Calculated properties

Q: What does DFT (PBEsol) give for ruthenium substituting for aluminum at the coincidence interface of NiAl(110) with N-terminated wurtzite-type AlN(000-1) (solute coverage 1 atom per 0.93 nm², 8:11 coincidence cell, 12.4° rotation, AlN strained 3.7% and -2.7%) (remark: not checked against measurements; an idealized interface, with no sites tried inside the AlN)?
A: The segregation energy from a substitutional site in bulk NiAl (negative if bound) (most stable site) is -0.68 eV.